Calculated properties

* Sc2GaAlN4 (P3m1): LDA+SOC reciprocal of the direction-averaged inverse hole effective mass 3.167 m0, polycrystalline shear modulus in the Voigt-Reuss-Hill approximation 64.56 GPa, Young's modulus E in the Hill approximation 172.3 GPa, elastic stiffness constant C11 280.4 GPa, elastic stiffness constant C12 125.7 GPa
* Rb2AsPS4 (P1): GGA-PBEsol (remark: doubtful) reciprocal of the direction-averaged inverse hole effective mass 1.839 m0
* BiSc3Te6 (R3m): r2SCAN+rVV10 reciprocal of the direction-averaged inverse hole effective mass 0.581 m0
* BaHN (I4mm): AM05 reciprocal of the direction-averaged inverse hole effective mass 0.716 m0
* CsZnScF6 (P312): HSE (remark: doubtful) reciprocal of the direction-averaged inverse hole effective mass 4.116 m0
* MgZn5S4Se2 (P3m1): GGA-PBEsol reciprocal of the direction-averaged inverse hole effective mass 0.380 m0, polycrystalline shear modulus in the Voigt-Reuss-Hill approximation 27.64 GPa, Young's modulus E in the Hill approximation 73.19 GPa, elastic stiffness constant C11 110.7 GPa, elastic stiffness constant C12 53.62 GPa
* LiAlC (F-43m): mTASK reciprocal of the direction-averaged inverse hole effective mass 0.422 m0
* In2Al5P4As3 (R3m): GGA-PBEsol reciprocal of the direction-averaged inverse hole effective mass 0.242 m0
* KAlSiO4 (I-4): SCAN+rVV10 reciprocal of the direction-averaged inverse hole effective mass 2.433 m0
* Rb2CsKAg4Te4 (C2/m): PBEsol+D3 reciprocal of the direction-averaged inverse hole effective mass 0.156 m0
* Ga4SnSb2S (I-42m): r²SCAN reciprocal of the direction-averaged inverse hole effective mass 0.078 m0
* ZnHfN2 (I4_1/amd): GGA-PBEsol reciprocal of the direction-averaged inverse hole effective mass 0.559 m0, polycrystalline shear modulus in the Voigt-Reuss-Hill approximation 99.60 GPa, Young's modulus E in the Hill approximation 255.3 GPa, elastic stiffness constant C11 414.7 GPa, elastic stiffness constant C12 205.2 GPa